Calculated properties

Formula & Space group & Functional & Remark & Formation energy [eV per atom] \\
\hline
ordered NiGe0.5Si0.5 & Pmc2_1 & DFT-LDA & doubtful: it includes the strain energy of another functional's geometry & -0.4 \\
IrNiCu2Ag3 & Cm & vdW-DF-C09 & doubtful: it includes the strain energy of another functional's geometry & 0.3 \\
ordered Zn0.25Hg0.75S & P6_3mc & MACE-MPA-0 (machine-learned potential) & - & -0.3 \\
CrRh4 & I4/m & BLYP & doubtful: it includes the strain energy of another functional's geometry & 0.0 \\
Sn4Si4CGe7 & Cm & r2SCAN meta-GGA & - & 0.2 \\
CsRbCa2H6 & Fm-3m & PET-OMat-S+D3(BJ) (machine-learned potential) & - & -0.5 \\
Pt8Ag & P-31m & rVV10 & doubtful: it includes the strain energy of another functional's geometry & 0.1 \\
Cu3SnSb & P2_1/m & r2SCAN meta-GGA & - & 0.1 \\
Al2TaNbO8 & P2 & r2SCAN meta-GGA & - & -3.2 \\
FeIr2Al4 & P4/mmm & DFT-LDA & doubtful: it includes the strain energy of another functional's geometry & -0.7 \\
Ga3AlP2NAs & Pm & vdW-DF-C09 & doubtful: it includes the strain energy of another functional's geometry & -0.4 \\
HfSn2S2Se4 & C2/m & PET-OMat-S+D3(BJ) (machine-learned potential) & - & -0.7 \\